{"formula": "P at the grain boundary of a Σ3 (112)[1-10] symmetric tilt bicrystal of fcc Ir", "case": "1.38 solute atoms/nm²", "xc": "RPBE", "remark": "the same calculation in r2SCAN missed its lab check", "most negative segregation energy among the sites, from the most stable site in bulk Ir (negative = attractive) [eV]": -1.26}